Formula  Symmetry  Method  Remark  Theoretical band gap [eV]  experiment
Nb5P4  I4/m  r2SCAN  -  0.00  -
Rb4Fe16GeTe19  C2  r2SCAN  -  0.52  -
BaFeN2  Cmce  HSE06  -  1.45  -
BiLuAsCl3  P-3  HSE06  -  1.66  -
Mg3Mn(BF4)8  C2/m  r2SCAN+rVV10  -  4.72  -
thorium ditelluride  P-3m1  DD-RSH-CAM with spin-orbit coupling  -  1.77  -
TcBTeO8  C222_1  HSE06  -  1.15  -
Ga2Ge2AsTe  R3m  G0W0 with spin-orbit coupling  -  0.75  -
Ga6Te5Se  P-62m  HSE06  -  1.22  -
SnGaNi  F-43m  r2SCAN  -  0.00  -
Ba3Ir2O9  R-3c  HSE06  -  2.32  -
W2SeS3  Cmce  HSE06  -  1.53  -
BeTe  F-43m  HSE06  -  2.71  band gap = 2.8 eV (indirect)
Au4BiSb4P7F48  P1  HSE06+D3  -  5.16  -
Li4P2Se6  C2/m  r2SCAN+rVV10  -  2.09  -
HgSr7O8  Fm-3m  HSE06  -  2.67  -
Cu2Zn5BeAl2Se4S6  C2  HSE06  -  2.82  -
Bi3OTe3  P6_3/m  HSE06 with spin-orbit coupling  -  0.00  -
Zr16Au17In15  Fmm2  r2SCAN  -  0.00  -
Ca9(OH)16Te·H2O  Cm  r2SCAN+rVV10  -  3.14  -
Al4GeO8  P2_1/c  HSE06  -  5.85  -
WSi2P4  R3m  HSE06  -  1.09  -
Mn8Ca3NaO16  Pm  r2SCAN+U  -  0.61  -
Tm6YP3S6  P-31m  r2SCAN  4f levels left out  0.78  -